First-principles data

r2SCAN+SOC run on Ga₂Sc₂La (I4/mmm, #139), (100) face, 8.8 Å thick film finished: electronic density of states near the Fermi level (within about 0.2 eV) = 1.049 states/eV per atom
r2SCAN meta-GGA run on Y2Pt2Sn (P4/mbm), (100) surface, 3.8 Å film (remark: doubtful) finished: electronic density of states near the Fermi level (within about 0.2 eV) = 0.492 states/eV per atom
HSEsol run on GaNi₂V (I4/mmm, #139), (100) face, 7.8 Å thick film finished: electronic density of states near the Fermi level (within about 0.2 eV) = 0.542 states/eV per atom
DFT-LDA run on AlCuAgTi (P4mm, #99), (110) face, 6.0 Å thick film finished: electronic density of states near the Fermi level (within about 0.2 eV) = 0.925 states/eV per atom
PBEsol+SOC run on AgAu₂Mn (I-4m2, #119), (100) face, 4.0 Å thick film (remark: doubtful) finished: electronic density of states near the Fermi level (within about 0.2 eV) = 0.498 states/eV per atom
TASK run on ULiN₂ (I4₁/amd, #141), (001) face, 8.3 Å thick film finished: electronic density of states near the Fermi level (within about 0.2 eV) = 0.456 states/eV per atom, spin polarization ratio near the Fermi energy = 100 %, maximum atom-resolved spin moment = 1.198 μB
DFT-LDA run on AlP₃, film with its surfaces parallel to the (10-11) planes, about 10 Å thick, with gallium in place of the outermost aluminum finished: electronic density of states near the Fermi level (within about 0.2 eV) = 0.088 states/eV per atom
GGA-PBEsol run on GaNiMgSr (R3m, #160) finished: electronic density of states near the Fermi level (within about 0.2 eV) = 0.583 states/eV per atom, average Fermi velocity = 4.960 10⁵ m/s, Voigt–Reuss–Hill shear modulus = 22.79 GPa, Hill-averaged Young's modulus = 58.10 GPa, elastic constant C11 = 105.7 GPa, elastic constant C12 = 38.55 GPa